First-principles data

Task: estimate the DFT (PBEsol) result for silver at the coincidence-lattice interface of molybdenum (110) with the (0001) face of β-phase Si3N4 (one solute atom per 1.05 nm², matched at 15:2 surface cells, rotated by 19.5°, Si3N4 strained by 3.6% and 1.5%) (remark: the same calculation in r2SCAN missed its lab check; an idealized interface, with no sites tried inside the Si3N4; the fracture surfaces are metastable; the parted face has a broken bond, near which the guest sits; includes a transfer of charge that parted faces wouldn't have).
Answer: Rice-Wang change in cleavage work per impurity atom (negative when embrittling), impurity left on the Si3N4 side of the cleaved interface -0.71 eV

Task: estimate the HSE06 hybrid DFT result for wurtzite GaN with Be on 4.17% of the cation sites and Si on 4.17% of the cation sites (stress-free, one quasi-random Ga44Be2Si2N48 cell) (remark: not checked against measurements).
Answer: electromechanical coupling coefficient k_t² 1.4 %

Q: What does HSE06 (partly with r²SCAN force constants) + T-matrix and Boltzmann transport give for a silicon interstitial defect in alpha-Ga2O3 (R-3c) (charge +4, no free-carrier scattering, 1e20 defects/cm³, averaged over directions) (remark: the same calculation in r2SCAN missed its lab check on dopants that give free carriers; the defect's scattering is probably a little low)?
A: The reduction in lattice thermal conductivity at 300 K is 27 % and the excess thermal resistivity at 300 K is 26 m K/kW.

Task: estimate the LAK on r²SCAN geometries result for an O atom (bonded to 3 Ga; 3.06 Å from the defect) at an O vacancy (charge 0; the missing O was bonded to 2 In and 2 Ga; nearest metals Ga at 1.6 Å, In at 2.0 Å, In at 2.2 Å, Ga at 2.2 Å and Zn at 3.5 Å) in amorphous In-Ga-Zn oxide (In:Ga:Zn = 2:3:1) (remark: such values missed their lab check; a learned potential made the glass).
Answer: ¹⁷O quadrupolar coupling constant C_Q 5.83 MHz